Calculated properties

- NbS2 (R-3m, No. 166), [11-20] axis strained by -3%, remaining dimensions unchanged: r2SCAN+rVV10 N(E) within ~0.2 eV of EF 0.551 states/eV per atom, average electron speed at the Fermi level 4.734 10⁵ m/s, ΔE vs. the undeformed cell 9.000 meV/atom, uniaxial stress (tension positive) -5.048 GPa
- MoZrTi2O8 (P422, No. 89), under 4.5 GPa: PBEsol N(E) within ~0.4 eV of EF 0.237 states/eV per atom, spin polarization near the Fermi level 43.08 %, maximum atom-resolved spin moment 1.502 Bohr magnetons
- cubic perovskite YRh3B: PBEsol N(E) within ~0.2 eV of EF 0.685 states/eV per atom
- SrB2S4 (R-3), +1% biaxial strain in the (0001) plane: DSH calculated smallest direct gap 4.858 eV
- BaCa2Al (Cmcm, No. 63), using the BaCa2Sn cell parameters: MACE-MPA-0 (machine-learned potential) (remark: doubtful: it relaxed to a cell whose proportions differ from the given one's by over 8%) bulk modulus 16 GPa
- Mg3Pb3Se5Te (P3m1): HSE06 calculated smallest direct gap 1.899 eV, directionally averaged hole effective mass (harmonic mean) 0.938 mₑ
- Tl2CdGeS4 (I-42m): WC calculated E_gap 0.8 eV
- ordered MoSe1.5Te0.5 (P-1, No. 2), P-1 atomic arrangement with 46% mixed pairs: r2SCAN (remark: doubtful: it includes the strain energy of another functional's geometry) E_form -0.5 eV/atom